First-principles data

H⁻ production by DEA to gas-phase RhH(CO)3 with Rh(CO)3 as the neutral fragment by r2SCAN-D4//ωB97X-D3(BJ) (remark: not checked against measurements) => thermodynamic threshold energy at 0 K 2.28 eV
F-atom loss on electron ionization of gaseous HfHF (products: HfH⁺ + F + 2 e⁻) by PBE0-D3(BJ)//ωB97X-D3(BJ) (remark: not checked against measurements) => thermodynamic threshold energy at 0 K 13.49 eV